Calculations on a film, in (010) orientation, of TiPt$_2$ (≈8 Å thick, Pt → Ag substitution at the outermost Pt sites) with PBEsol+DMFT yield a max. long-lived d moment (PM state) of 0.449 Bohr magnetons, a largest instantaneous d-shell magnetic moment of 1.675 Bohr magnetons and an effective mass enhancement of 1.257. Calculations on W3Ni2Al3 (P-62m) with PBEsol+DMFT yield a max. long-lived d moment (PM state) of 0.079 Bohr magnetons, a largest instantaneous d-shell magnetic moment of 1.064 Bohr magnetons and an effective mass enhancement of 1.085. Calculations on the V$_4$AlSe$_8$(001) surface (F-43m) (film thickness 5.0 Å) with PBEsol+DMFT yield a max. long-lived d moment (PM state) of 1.803 Bohr magnetons and a largest instantaneous d-shell magnetic moment of 2.343 Bohr magnetons. With PBEsol+DMFT, we obtain for Zn$_{Co}$ in CsCl-type cobalt monosilicide (Pm-3m) (on 1 of 16 sublattice sites) a max. long-lived d moment (PM state) of 0.268 Bohr magnetons and a largest instantaneous d-shell magnetic moment of 1.321 Bohr magnetons.